DFT results

Sc3VO4Br4 (Fmm2, #42), at p = 3 GPa by vdW-DF -> net magnetic moment μ 0.17 μB/atom
CaAg5Si (P4/mmm), on the lattice of CaPd5Si by r²SCAN -> average DOS within approximately ±0.2 eV of the Fermi level 0.345 states/eV per atom